First-principles data

At the PBEsol level, Pb3Ge5 in Amm2, no. 38 (+2.25% biaxial strain in the (010) plane, other dimensions held) shows a min. optical phonon freq. at Γ (imag. as negative) of 23.89 cm^-1.